Simulation summary

- Ni4AgCuIn2 (space group Pm): PET-OMat-S (machine-learned potential) Hill-averaged shear modulus G_H 41.82 GPa, Young's modulus E in the Hill approximation 113.4 GPa